Q: What does transition-state theory on HSE06-D3(BJ)//r2SCAN+rVV10 with a ωB97M-V cluster correction give for the etch step (*N)2(*NH)GeF + HF(g) + H2O(g) → (*N)2GeF2···*NH2 + H2O(g) (HF adding across the Ge-N back bond (to *NH), with H2O as the proton's relay; Ge in place of the reacting Si atom) on β-Si3N4(0001) with 6.0 × 10¹⁴ NH2/cm² and 6.0 × 10¹⁴ NH/cm² (A_cell = 1.50 nm²) (remark: r2SCAN+rVV10 missed its lab check on barriers)?
A: The log base 10 of the per-second reaction rate constant of the adsorbed species at 25 °C is -7.8, the log base 10 of the per-second reaction rate constant of the adsorbed species at 250 °C is 0.6 and the log base 10 of the per-second reaction rate constant of the adsorbed species at 600 °C is 5.1.

Q: What does HSE06 on r2SCAN geometries give for an In atom (bonded to 4 O at 1.98 to 2.14 Å) in a-InGaZnO (In:Ga:Zn = 1:2:1) (defect-free, melt-quenched sample 2) (remark: such values missed their lab check, which had only other elements; a learned potential made the glass)?
A: The quadrupole coupling constant C_Q of ¹¹⁵In is -370 MHz.

Q: What does B3LYP-D4/C-PCM with 12 explicit outer waters give for the neutral complex [CrCl2(OH)(H2O)3] in water (quartet state, octahedral geometry)?
A: The mean length of the Cr–Cl bonds is 2.391 angstrom, the mean chromium–oxygen distance for coordinated OH⁻ is 1.908 angstrom, the average chromium–water bond length is 2.048 angstrom, the H-bond count with outer waters (solute as donor) is 7 and the number of H-bonds accepted by the solute from the outer waters is 6.

Q: What does r2SCAN+rVV10 give for HBr-adsorbed a-InGaZnO4 (12.0 HBr/nm², initially bare surface) (1.16 nm² slab cell) (remark: a rebuilt layer, which a real surface needn't reach; one patch of a glass that a learned potential made)?
A: The Bader charge before modification (mean), lifted surface In bonded to 3 added Br is 1.84 e, the mean q_Bader(In) after modification, lifted surface In bonded to 3 added Br atoms is 1.67 e, the mean intact In–O back-bond length prior to modification for a raised surface In atom that binds 3 added Br is 2.291 angstrom and the ⟨d(In–O)⟩ after modification (unbroken back bonds, lifted surface In bound to 3 added Br) is 2.258 angstrom.

Q: What does r2SCAN+rVV10 give for one NH3 molecule in low-density amorphous form of SiO2 (at rest in the deepest energy well of a single cell, centered 2.32 Å from the closest atom of the undisturbed matrix, with a closest contact of 1.94 Å between H and O) (remark: the glass is a bond-switching model)?
A: The molecular Bader charge is 0.07 e, the largest bond distance within the molecule is 1.025 angstrom, the displacement of the most displaced atom of the amorphous host is 0.29 angstrom and the glass deformation energy E_def is 1.11 eV.

Task: estimate the PBEsol + defect scattering theory result for interstitial Au in AuAl (P21/m) (cell with β = 92°) (remark: not checked against measurements).
Answer: Tr(Δρ_0)/(3c) (c → 0) 10.2 μΩ cm per at.%

Q: What does HSE06 on r2SCAN+rVV10 geometries give for a free-standing (110) slab of tetragonal (P42/nmc) ZrO2 with 6 cation layers (ε_∥ = -3% (biaxial), both faces clean, (hkl) in the 3.6 × 3.6 × 5.2 Å setting) (remark: not checked against measurements; it may have no barrier to the lower form; only metastable)?
A: The surface energy σ (mean of both faces, relative to the equally strained crystal) is 1.6 J/m^2, the energy with respect to strain-free monoclinic bulk (P21/c) is 579.3 meV per cation and the magnitude of the vacuum potential step across the slab is 0.00 eV.

Task: estimate the DFT (LDA) result for lutetium-doped wurtzite GaN (41.7% of cation sites) (cell and ions relaxed to zero stress, single Ga28Lu20N48 SQS cell) (remark: not checked against measurements).
Answer: longitudinal wave velocity along the c axis at constant electric displacement 5.28 km s⁻¹

Task: estimate the RPBE result for Si_Y–V_Y defect complex in Si1 Y1 (Cmcm) (remark: the same calculation in r2SCAN missed its lab check on diffusion in compounds).
Answer: effective energy of formation of the defect at 300 °C, stoichiometric crystal 4.17 eV

Task: estimate the scalar-relativistic r2SCAN result for a neutral I atom interacting with a neutral Re atom in vacuum (unrestricted formalism, lowest electronic state obtained) (remark: spin-contaminated, so the true ground state's may differ).
Answer: number of unpaired electrons (n_α − n_β) at r = 0.45 Å 0.00 and number of unpaired electrons (n_α − n_β) at r = 0.6 Å 0.00

Task: estimate the PBEsol on rescaled r2SCAN geometries result for a freestanding 1.17 nm (001) film of Mo1 Si2 (I4/mmm) (slab of 9 atomic planes cleaved to leave Si 1.29 Å above the underlying Mo plane on each face, conduction along [010] at 300 K) (remark: not checked against measurements).
Answer: ballistic conductance per unit width at E − E_F = -0.2 eV 7.31 G₀/nm, ballistic conductance per unit width at E − E_F = -0.1 eV 3.75 G₀/nm, ballistic conductance per unit width at E − E_F = +0.1 eV 5.12 G₀/nm and ballistic conductance per unit width at E − E_F = +0.2 eV 6.78 G₀/nm

Q: What does harmonic transition-state theory on optB88-vdW//rev-vdW-DF2 give for the HI* + Cl* -> HCl* + I* step on the Ru(0001) slab (remark: the same calculation in rev-vdW-DF2 missed its lab check on barriers; a lower minimum lies just before the saddle)?
A: The lg(k_f/s⁻¹) at 200 °C, site-normalised, unit coverages is 12.1, the lg(k_f/s⁻¹) at 300 °C, site-normalised, unit coverages is 12.1 and the lg(k_f/s⁻¹) at 400 °C, site-normalised, unit coverages is 12.2.

Task: estimate the PBEsol + Boltzmann transport with a constant relaxation time result for Hg2 Rb1 (Imma) (r2SCAN-optimized geometry with lattice parameters a < b < c) (remark: the same calculation in r2SCAN missed its lab check on Hall coefficients for a constant mean free path).
Answer: low-field ordinary Hall constant at 295 K for a field applied along the a direction (positive if hole-like) -5.67 ×10⁻¹⁰ m³/C, initial slope dρ_H/dB of the ordinary Hall resistivity for B ∥ b at 295 K (negative if electron-like) -5.18 ×10⁻¹⁰ m³/C, low-field ordinary Hall coefficient R_H at 295 K for B ∥ c -3.08 ×10⁻¹⁰ m³/C and low-field ordinary Hall constant at 295 K, averaged over field directions (positive if hole-like) -4.64 ×10⁻¹⁰ m³/C

Q: What does transition-state theory on optB88-vdW//r2SCAN+rVV10 give for the reaction O-H* + Ru(tmm)(CO)3 → O-Ru(CO)3(tmm·H)* (Ru(tmm)(CO)3 = tricarbonyl(trimethylenemethane)ruthenium) on TiN(111) ending in a complete oxygen layer at the would-be nitrogen sites, with every third O atom bonded to H (0.93 nm² slab cell, gas phase at 10 Pa) (remark: r2SCAN+rVV10 missed its lab check on sticking probabilities; a structure isn't fully relaxed; the saddle may be that of another motion)?
A: The Arrhenius activation energy for reaction from the adsorbed state (250 °C) is 1.40 eV, the log k (base 10, k in s⁻¹) for the surface reaction from the adsorbed state at 250 °C is -0.5, the log10 of the rate constant of the reverse reaction in s⁻¹ at 250 °C is -0.3 and the log₁₀ of the forward reaction rate per surface site (s⁻¹) at 250 °C, back reaction ignored is -6.9.

Q: What does DFT (r2SCAN) give for a Zn atom (bonded to 4 O; 3.59 Å from the defect) at an O vacancy holding one H (charge -1; as H on metal; the missing O was bonded to 3 Ga; nearest metals Ga at 1.6 Å, Ga at 1.8 Å, Ga at 2.1 Å, Ga at 3.4 Å and Ga at 3.6 Å) in a-InGaZnO (In:Ga:Zn = 1:3:2) (remark: such values missed their lab check; a learned potential made the glass; metals trap two of the electrons, and in HSE06 such forms are almost never as stable as charge +1; the sign means little, as η is near 1)?
A: The ⁶⁷Zn quadrupole coupling constant (C_Q) is -26.3 MHz and the asymmetry parameter η of the electric field gradient tensor is 0.91.

Q: What does hybrid DFT (HSE06) give for a Ga dangling bond (backed by three N) with Si in place of the Ga near the interface of Si3N4 on the polar faces of GaN (in the GaN, 0.6 Å away from interface 1 with Si3N4, gallium face (0001)) (remark: one site in one model; the defect moves or rebonds away from this site; a nearby site is lower; its depth differs with its charge; this method missed its lab check)?
A: The E_t − E_v (+2/+1), GaN is 1.99 eV.

Q: What does HISS give for an unsaturated bond on a Si atom bonded to three C atoms, close to the interface of SiO2 on the polar faces of 4H-SiC, model 3 (0.6 Å into the 4H-SiC from interface 1, the Si face, (0001), of 4H-SiC against SiO2, total charge +1, reaction: Si-H + H on an anion → bare Si + H2) (remark: one path at one site in one model; the same calculation in HSE06 missed its lab check)?
A: The reverse energy barrier is 0.53 eV.

Task: estimate the hybrid DFT (HSE06) result for the point defect Os_{Si} in zinc blende SiGe (F-43m) (alloy with ordered site occupancies, energetically preferred defect structure taken separately for each charge) (remark: the same atoms are lower as another defect; not checked against measurements).
Answer: relaxation volume ΔV_rel of the 0 charge state 0.1 Å3, formation energy sensitivity to equibiaxial tensile strain in the (001) plane for the defect with charge 0, ∂E_form/∂ε -1 meV/% and strain coefficient of the formation energy for uniaxial stress along [110], tension positive, charge state q = 0 0 meV/%

Task: estimate the ωB97X-D3(BJ) result for gaseous Mo(NtBu)2(NH2) (name: amidobis(tert-butylimido)molybdenum).
Answer: Hirshfeld atomic charge of Mo 0.64 e, Hirshfeld charge on each tert-butylimido ligand -0.24 e, Hirshfeld charge of the amido ligand -0.15 e, integrated spin density on the Mo atom (Hirshfeld partitioning) 0.99, Hirshfeld spin population on each tert-butylimido ligand 0.00 and Hirshfeld spin population of the amido group 0.01

Task: estimate the RPBE//rev-vdW-DF2 result for CH3CHO adsorbed on Al/Co-terminated CoAl(110) (remark: the same calculation in rev-vdW-DF2 missed its lab check).
Answer: adsorption energy E_ads (negative = bound) -0.50 eV and formation energy referenced to gas-phase CH4, H2O and H2 2.21 eV

Task: estimate the TASK result for an O vacancy near the interface of HfO2/SiO2 on Si(001) (1.1 Å into the amorphous HfO2 from interface 2, the first interface of SiO2 with HfO2, at a site bonded to 3 Hf) (remark: one site in one model; shallow levels aren't counted; a lower structure may be missing).
Answer: q(E_F = E_VBM), Si 2 e and stable charge state at the Si CBM 0.00 e

Task: estimate the PBEsol + Landauer transport result for the hcp Ru(0001) / 4 atomic planes of Mo2N (fcc metal with ordered N in half of its octahedral holes)(001) / hcp Ru(0001) junction (layers given from bottom to top, coincidence supercell of 17:6:17 surface cells, strain ≤ 2.3%, close-packed directions rotated by 4° then 4° from one crystal to the next) (remark: the same calculation in r2SCAN missed its lab check on sharp joins of pure metals; an idealized interface).
Answer: area-normalized resistance 1.99 fΩ m², R̄ 77.0 % and Landauer conductance divided by cross-sectional area 0.3864 ×10¹⁵ S/m²

Q: What does PBEsol on HSE06 geometries give for the (F_{O}–V_{Ga}) defect complex in beta-Ga2O3 (charge 0, spin 1, on the Ga site with 4 O at a mean 1.84 Å and the O site with 3 Ga at a mean 1.91 Å, about C1 symmetry, nucleus: Ga with 4 O at 1.83 to 1.87 Å, 3.53 Å from the atom with the most spin) (remark: the isotropic part lacks core polarization)?
A: The isotropic hf interaction constant a of ⁶⁹Ga is -23.9 MHz and the anisotropic part (A∥ − a_iso)/2 of the ⁶⁹Ga hyperfine interaction is 0.68 MHz.

Task: estimate the DD-r2SCAN result for the point defect Os_{C} in diamond (C) (spin-polarized, total moment 1 μB at charge state +1 and 0 μB at charge state 0) (remark: from an extrapolated curve; such barriers missed their lab check, and real ones can be far lower).
Answer: E_b,p (classical, CC diagram, q = 0 before capture) 1.48 eV

Task: estimate the rev-vdW-DF2 result for Ta(HBr)(NH)Br4 adsorbed on (10-11)-oriented ε-TaN terminated by nitrogen atoms (remark: some starts fell apart, so it may be short-lived).
Answer: d_N–H of the adsorbed species 1.05 angstrom

Q: What does ωB97M-V//r2SCAN+rVV10 give for the etch step *HfF5 + *O + HF(g) + HF(g) → *HfF5-F + *O-H + HF(g) (HF splitting its H-F bond over HfF5 and O, with a second HF as the proton's relay) on fluorinated m-HfO2(-111) with 18.3 F/nm² (1.31 nm² slab cell) (remark: not checked against measurements; other bonds change too; the barrier may be largely the molecule's release from another site; the surface is metastable, as it has a lower form)?
A: The activation barrier relative to the adsorbed state is 1.30 eV, the transition-state energy relative to the separated reactants is -0.17 eV and the largest cumulative energy rise from any state to a later one on the reaction and desorption pathway is 1.60 eV.

Q: What does BEEF-vdW on rescaled rev-vdW-DF2 geometries give for C substituting for one Mo atom at a depth of 0.7 Å in Mo(111) (carbon relaxes away from the ideal site) (remark: the same calculation in rev-vdW-DF2 missed its lab check on pure metals; a host atom moved far off its site; metastable, as a structure with a displaced host atom lies lower)?
A: The substitution energy of C for Mo (C referenced to gas-phase CH4 minus 2 H2, Mo to solid Mo) is 2.26 eV and the impurity segregation energy, E(this site) − E(same site type 5.2 Å deep) is -1.74 eV.

Q: What does HSE06 on r2SCAN+rVV10 geometries give for Ce-doped t-ZrO2 (P42/nmc) at 12.5% of cation sites, with dopants filling successive neighbouring cation planes perpendicular to the polar-phase c axis (supercell of Zr28Ce4O64, σ_ij = 0 for all components) (remark: not checked against measurements)?
A: The calculated energy band gap (counting any defect levels) is 4.1 eV.

Q: What does harmonic transition-state theory on optB88-vdW//rev-vdW-DF2 give for *SiHF3 → *SiHF2 + *F on NbSi2(10-12) (Si-terminated) (remark: the same calculation in rev-vdW-DF2 missed its lab check on barriers)?
A: The log10 of the forward rate constant in s⁻¹ at 200 °C is 8.1, the log10 of the forward rate constant in s⁻¹ at 300 °C is 8.7, the log10 of the forward rate constant in s⁻¹ at 400 °C is 9.1, the log10 of the reverse rate constant in s⁻¹ at 300 °C, per site at unit coverages is 8.7 and the log10 of the reaction probability per gas-surface collision at 300 °C is -4.1.

Task: estimate the ωB97X-D3(BJ) result for gaseous IrH2(MeCp).
Answer: permanent electric dipole moment (μ) 3.43 D

Q: What does DFT (r2SCAN) give for the (Al_{Zn}–Mg_{Zn}) defect complex in zincite (ZnO) (charge state +1)?
A: The Bader charge on a single O atom at 1.0 Å from the defect centre is -1.51 e, the Bader charge on a single O atom at 2.0 Å from the defect centre is -1.45 e, the O Bader charge averaged over 2 atoms located 2.5 Å from the center of the defect is -1.36 e, the Zn Bader charge averaged over 4 atoms located 2.8 Å from the center of the defect is 1.27 e, the O Bader charge averaged over 2 atoms located 3.0 Å from the center of the defect is -1.44 e and the Bader charge on a single O atom at 3.4 Å from the defect centre is -1.36 e.

Q: What does B2GP-PLYP-D3(BJ)//ωB97X-D3(BJ) give for the gas-phase dissociative ionization e⁻ + ZrH2Cl → ZrHCl⁺ + H + 2 e⁻ (remark: not checked against measurements; a structure keeps a stray imaginary mode)?
A: The thermodynamic threshold (T = 0 K) is 10.09 eV.